## Mn at the (10-11)[1-210] symmetric tilt boundary in hexagonal close-packed Ru, number of solute atoms per unit GB area = 1.52 nm⁻²
r2SCAN results
remark: this method missed its lab check
E_seg at the most stable site (reference: most stable site in bulk Ru, negative = bound): -0.24 eV